Calculated properties

r2SCAN+rVV10 predicts that the (101) surface of AgBiS2 (Pnma) has a surface energy γ of 0.48 J/m2.

DFT (r2SCAN) predicts that the (100) surface of Mg6TiO8 (P4332) has a surface energy γ of 1.06 J/m2.